Simulation summary

PBE+D3(BJ) predicts that Ga₃InN₃Sb [Pmm2] (+1.6% axial strain in the [100] direction) has an average DOS within approximately ±0.2 eV of the Fermi level of 0.135 states/eV per atom.

DFT-r2SCAN predicts that Ta2HfW2C5 [C2/m] has an average DOS within approximately ±0.2 eV of the Fermi level of 0.307 states/eV per atom.

DFT-PBEsol gives ordered Mo₀.₂₅W₀.₇₅ [Fm3̄m] (+2% biaxial strain parallel to (001)) (remark: doubtful: the k-mesh, or the interpolation on it, may be too coarse) an average DOS within approximately ±0.2 eV of the Fermi level of 0.522 states/eV per atom and a Fermi velocity averaged over the Fermi surface of 5.523 10⁵ m/s.

PW91 predicts that AlIn₃N₂Sb₂ [Pmm2] has an average DOS within approximately ±0.2 eV of the Fermi level of 0.345 states/eV per atom.

DFT (LDA) predicts that TaZrCN [P4/mmm] (uniaxial ε_[001] = +1.6%, ε⊥ = 0) has an average DOS within approximately ±0.2 eV of the Fermi level of 0.345 states/eV per atom and a Fermi velocity averaged over the Fermi surface of 8.352 10⁵ m/s.

DFT (LDA) gives a nanosheet of TiSSe (+2.4% in-plane biaxial strain) an average DOS within approximately ±0.2 eV of the Fermi level of 0.223 states/eV per atom, a strain energy of 8.734 meV/atom and a mean in-plane 2D stress (positive = tensile) of 1.893 N/m.

DFT (LDA) gives ordered Sn₀.₅Ge₀.₅ [P6₃mc] (remark: doubtful) an average DOS within approximately ±0.2 eV of the Fermi level of 0.048 states/eV per atom.

PBE+SOC gives body-centered cubic Ag an average DOS within approximately ±0.2 eV of the Fermi level of 0.292 states/eV per atom and a Fermi velocity averaged over the Fermi surface of 13.66 10⁵ m/s.

MS2 predicts that TiNbN₂ [P6̄m2] has an average DOS within approximately ±0.2 eV of the Fermi level of 0.633 states/eV per atom and a Fermi velocity averaged over the Fermi surface of 2.422 10⁵ m/s.

WC gives NbHfZrN₃ [Imm2] an average DOS within approximately ±0.2 eV of the Fermi level of 0.326 states/eV per atom.

revTPSS predicts that Ge₅C₃ [P3m1] (at a pressure of 12 GPa) has an average DOS within approximately ±0.2 eV of the Fermi level of 0.258 states/eV per atom.

DFT-PBE predicts that Sc₂LiNaTe₄ [P4/mmm] (remark: doubtful) has an average DOS within approximately ±0.2 eV of the Fermi level of 0.150 states/eV per atom.

WC predicts that MoW₂Zr [P2/m] (at a pressure of 10 GPa) has an average DOS within approximately ±0.2 eV of the Fermi level of 0.722 states/eV per atom and a Fermi velocity averaged over the Fermi surface of 5.319 10⁵ m/s.

DFT-r2SCAN gives Mg3Au [P63/mmc] (on the lattice of Mg3Ir) (remark: doubtful) an average DOS within approximately ±0.2 eV of the Fermi level of 0.274 states/eV per atom.

GFN1-xTB (tight binding) gives CSi3 [P-4m2] (+1.5% shear strain between [100] and [001]) an average DOS within approximately ±0.2 eV of the Fermi level of 0.102 states/eV per atom, a strain energy of 1.036 meV/atom and a shearing stress (τ) of 1.339 GPa.

DFT-PBE gives NiRu₂ [C2/m] (ε_biax = -1.5% in the (001) plane, all other strains zero) an average DOS within approximately ±0.2 eV of the Fermi level of 1.129 states/eV per atom.

DFT-PBEsol predicts that Co3PtSi4 [R3] has an average DOS within approximately ±0.2 eV of the Fermi level of 0.438 states/eV per atom.

DFT-PBEsol predicts that V4Co4N [Imm2] (-3% uniaxial strain along [010], other dimensions held) has an average DOS within approximately ±0.2 eV of the Fermi level of 1.185 states/eV per atom, a spin polarization around the Fermi energy of -8.17 %, a maximum site-projected spin moment of 0.301 Bohr magnetons, a strain energy of 9.764 meV/atom and a uniaxial tensile stress (negative in compression) of -9.909 GPa.

DFT-r2SCAN predicts that rocksalt VN has an average DOS within approximately ±0.2 eV of the Fermi level of 0.830 states/eV per atom and a Fermi velocity averaged over the Fermi surface of 4.438 10⁵ m/s.

In experiments on Pt (Fm-3m), the shear modulus is 61 GPa (fcc, commercial purity), the Young's modulus is 173 GPa (293 K, 99.9% Pt), the C11 is 347 GPa (cubic, single crystal, 298 K) and the C12 is 250.7 GPa (single crystal, 300 K). DFT-r2SCAN gives face-centered cubic Pt an average DOS within approximately ±0.2 eV of the Fermi level of 1.748 states/eV per atom, a Fermi velocity averaged over the Fermi surface of 4.362 10⁵ m/s, a Voigt–Reuss–Hill shear modulus of 48.92 GPa, an E_Hill of 138.5 GPa, an elastic constant C11 of 329.7 GPa and an elastic constant C12 of 244.8 GPa.

DFT-r2SCAN predicts that SnSSe [P3̄m1] has an average DOS within approximately ±0.2 eV of the Fermi level of 0.384 states/eV per atom.

DFT (LDA) gives ordered Zr₀.₅Hf₀.₅Si [Pmmm] an average DOS within approximately ±0.2 eV of the Fermi level of 0.429 states/eV per atom and a Fermi velocity averaged over the Fermi surface of 4.379 10⁵ m/s.

DFT-r2SCAN predicts that NbTiC₂ [P4/mmm] has an average DOS within approximately ±0.2 eV of the Fermi level of 0.305 states/eV per atom, a Fermi velocity averaged over the Fermi surface of 6.601 10⁵ m/s, a Voigt–Reuss–Hill shear modulus of 219.2 GPa, an E_Hill of 525.3 GPa, an elastic constant C11 of 569.7 GPa and an elastic constant C12 of 174.0 GPa.

DFT-PBE predicts that Pt₃CoGe₄ [Pm] (+0.75% biaxial strain parallel to (001)) (remark: doubtful: the average over energy may be far from the value at the Fermi level itself, and can even change the other way) has an average DOS within approximately ±0.2 eV of the Fermi level of 0.365 states/eV per atom.